Calculated properties

With DFT-HSE06, we obtain for MgIn2TiN4 (P-6m2) a calculated band gap of 1.3 eV. With SCAN, we obtain for the (001) surface of tetragonal scheelite BiVO4 (I41/a) (8.7 Å film) a calculated band gap of 2.2 eV. With DFT-PBE, we obtain for a (110)-oriented surface of TiMoRe2 (Fm-3m) (d_slab = 4.4 Å) a calculated band gap of 0.0 eV. Calculations on the (11-20) surface of AlInO3 (R3c) (10.3 Å film) with WC yield a calculated band gap of 1.8 eV. With DFT-PBE, we obtain for a (100)-oriented surface of BaZnPF (P4/nmm) (d_slab = 4.2 Å) a calculated band gap of 1.2 eV. With r²SCAN0, we obtain for the (11-20) surface of TlInP2 (R3m) (10.7 Å film) a calculated band gap of 1.8 eV. Calculations on ZrGeO4 (Cmmm) with DFT-PBEsol yield a calculated band gap of 1.3 eV. With HSE06@PBE, we obtain for SrCaOsH6 (F-43m) a calculated band gap of 3.8 eV. In experiments on bulk NbSe2 (P63/mmc), the band gap is 0 eV (a metal, no gap). With rev-vdW-DF2, we obtain for a sheet of NbSe2 (P6_3/mmc) (number of layers: 4) a calculated band gap of 0.0 eV. With DFT-HSE06, we obtain for monoclinic LaBO3 a calculated band gap of 6.3 eV. Measurements on bulk BaO (rocksalt, Fm-3m) find a band gap of 4.0 eV. Calculations on the (110) surface of rock-salt BaO (Fm-3m) (7.9 Å film) with HSE06@PBE yield a calculated band gap of 2.9 eV. Calculations on a (001)-oriented surface of KNa2AuO2 (Pnnm) (d_slab = 4.0 Å) with HSE06@PBE yield a calculated band gap of 2.6 eV. Calculations on a sheet of AlIn5Te3Se3 with DFT-HSE06 yield a calculated band gap of 2.2 eV. With WC, we obtain for a (001)-oriented surface of CoCu (P2/m) (d_slab = 12.1 Å) a calculated band gap of 0.0 eV. Calculations on Ti4PdPt3SnSi3 (R3m) with PBE0 yield a calculated band gap of 2.0 eV. Calculations on In5P3Bi2 (I-4m2) with revPBE yield a calculated band gap of 0.0 eV.